Simulation summary

formula	symmetry	case	theory	result
Na2BeB2O5	C2/c	at 300 K	r2SCAN	frequency ω at which the normalized cumulative κL of 100 nm grains reaches 50% 95 cm^-1; frequency ω at which the normalized cumulative κL of 100 nm grains reaches 90% 423 cm^-1
calcium pyroniobate (Ca2Nb2O7)	#227	electrons in the conduction band	HSE06+SOC	Seebeck coefficient at 600 K and a carrier concentration of 1e+18 cm⁻³ -616 μV K⁻¹; Seebeck coefficient at 600 K and a carrier concentration of 1e+19 cm⁻³ -419 μV K⁻¹; Seebeck coefficient at 600 K and a carrier concentration of 1e+20 cm⁻³ -232 μV K⁻¹; Seebeck coefficient at 600 K and a carrier concentration of 1e+21 cm⁻³ -102 μV K⁻¹
barium iron selenide (BaFe2Se3)	#6	-	r2SCAN+rVV10	vibrational contribution to the free energy at 50 K 26 meV atom⁻¹; vibrational contribution to the free energy at 100 K 19 meV atom⁻¹; vibrational contribution to the free energy at 200 K -5 meV atom⁻¹; vibrational contribution to the free energy at 298 K -41 meV atom⁻¹; vibrational contribution to the free energy at 600 K -194 meV atom⁻¹; vibrational contribution to the free energy at 1000 K -457 meV atom⁻¹
strontium iron niobate (Sr2FeNbO6)	#14	calculated at 300 K	r2SCAN+U	κ_lat 3.1 W/m-K; isotopically pure lattice thermal conductivity 3.1 W/m-K; phonon thermal conductivity κph in grains of size 100 nm 2.8 W/m-K; lattice thermal diffusivity 1.2 mm²/s; isochoric heat capacity Cv 2.68 MJ/(m³ K); heat-capacity-weighted anharmonic phonon linewidth as a percentage of frequency 3.6
CdH10C8O12	#2	electrons in the conduction band	HSE06+SOC	Seebeck coefficient at room temperature and a carrier concentration of 1e+18 cm⁻³ -694 μV K⁻¹; Seebeck coefficient at room temperature and a carrier concentration of 1e+19 cm⁻³ -495 μV K⁻¹; Seebeck coefficient at room temperature and a carrier concentration of 1e+20 cm⁻³ -296 μV K⁻¹; Seebeck coefficient at room temperature and a carrier concentration of 1e+21 cm⁻³ -88 μV K⁻¹
cadmium beryllium telluride (Cd3BeTe4)	#121	-	r2SCAN+rVV10	upper limit of the phonon spectrum 429 cm^-1; maximum longitudinal phonon frequency at the Gamma point 429 cm^-1; DOS-weighted average phonon frequency ωav 142 cm^-1; Debye temperature ΘD based on the mean phonon frequency ⟨ω⟩ 272 K; widest phononic band gap 235 cm^-1; phonon zero-point energy EZP 26.3 meV atom⁻¹
ordered Mg0.4Hg0.2Zn0.4Se	#119	-	r2SCAN+SOC	σ/τ (undoped, 900 K) 0.0012 ×10¹⁸ per Ω m s
Ca2CuAlO5	Ima2	at 600 K	r2SCAN	frequency below which phonons contribute 50% of κL 79 cm^-1; frequency below which phonons contribute 90% of κL 424 cm^-1
hafnium zirconium nitride (HfZr2N)	#36	-	r2SCAN	bulk resistivity at room temperature 62 μΩ·cm
platinum(IV) sulfide (PtS2)	#186	-	r2SCAN+rVV10 and r2SCAN	mean LO phonon frequency ωLO 40 meV
lithium yttrium selenide (LiYSe2)	#166	electrons in the conduction band	HSE06+SOC	peak thermoelectric power factor per relaxation time at room temperature 11 ×10¹⁰ W/(m K² s); peak thermoelectric power factor per relaxation time at 600 K 31 ×10¹⁰ W/(m K² s); peak thermoelectric power factor per relaxation time at 900 K 55 ×10¹⁰ W/(m K² s)
As4Ca5P4	#12	calculated at 300 K	r2SCAN	median phonon MFP for thermal transport 25 nm; median vg (heat carriers) 2.8 km/s; median relaxation time of heat-carrying phonons 8.4 ps
Ba2WO5	Pnma	-	r2SCAN	√⟨u_a²⟩ of O at 298 K 0.107 angstrom; u_rms(O) along b at 298 K 0.106 angstrom; rms displacement of O along c at 298 K 0.100 angstrom
FSSr	#64	-	r2SCAN	frequency of the most intense IR-active phonon 218 cm^-1; infrared intensity IIR of the strongest IR-active phonon 154 km/mol; sum of infrared (IR) band intensities 632 km/mol; ωLO,max 348 cm^-1
BBr2O3RbZn2	#155	-	r2SCAN	position of the strongest Raman peak 61 cm^-1; integrated intensity of the strongest Raman line as a percentage of the total 67; Raman efficiency of the strongest peak 72 ×10⁻⁹ per cm per sr; Raman efficiency summed over all modes 110 ×10⁻⁹ per cm per sr; ⟨ε∞⟩ 2.55
barium zincate (BaZnO2)	#62	-	r2SCAN	ε(0) 14